According to PBEsol ΔSCF on r2SCAN+rVV10 geometries, a C atom (in CH3; bonded to 3 H, and to 3 Ru of the surface) of the adsorbed product of the step OMe* → O* + CH3* (earlier: OMe is adsorbed alone) on clean (0001) surface of ruthenium (coverage 0.99 per nm²) (remark: not checked against measurements; the product may have lower forms) has a core-level C 1s binding-energy shift (relative to C bonded to 3 H and O in gaseous MeOH, after adding the adsorbate-free surface's work function) of -3.07 eV.
At the r2SCAN molecular dynamics level, one impact of a neutral 25 eV Ar atom on bare Si(100) p(2x2) slab with tilted dimers (incident along the normal, on a line that passes 1.31 Å from Si 0.7 Å below the top and 0.90 Å from Si 1.4 Å below the top, slab at 0 K, depths below the host's highest atom, negative above it) (remark: one trajectory, not a mean) shows a potential energy gain after 1.2 fs of -0.02 eV, a potential energy gain after 7.1 fs of 0.10 eV, a potential energy gain after 13 fs of 0.76 eV, a potential energy gain after 19.1 fs of 3.23 eV, a potential energy gain after 25.9 fs of 9.47 eV and a potential energy gain after 27.5 fs of 10.47 eV.
According to r2SCAN, an interfacial Ge dangling bond (Si₂Ge back-bonds) at SiO2 on unstrained Si0.25Ge0.75(001) (1.4 Å into the Si0.25Ge0.75 from interface 1, total charge 0, reaction: Ge• + H2O → Ge-OH + H) (remark: one path at one site in one model; the released atom ends up bonded, not free; only H's modes are counted; not checked against measurements) has a ZPE correction to E_a,fwd with ordinary hydrogen (protium) of -0.221 eV, a ZPE correction to E_a,fwd with D in place of H of -0.157 eV, a ZPE correction to the reverse activation energy (H) of -0.097 eV, a ZPE correction to the reverse activation energy (D) of -0.069 eV, a zero-point energy of the products minus that of the reactants, with hydrogen of -0.124 eV and a reaction-energy shift from zero-point motion for ²H of -0.088 eV.
According to r2SCAN, interstitial Au in bixbyite In2O3 in Ia-3 (in the lowest form on its migration path) (remark: not checked against measurements) has a lowest diagonal component of the elastic dipole tensor in its principal axes, for charge state +1 and a Fermi level at the valence band edge (positive if it swells the crystal) of 12.6 eV, a middle principal elastic dipole moment at charge +1, Fermi level at VBM (sign convention: positive expands the crystal) of 21.4 eV and an elastic dipole tensor, max. principal value (q = +1, E_F at VBM, > 0 for expansion) of 25.1 eV.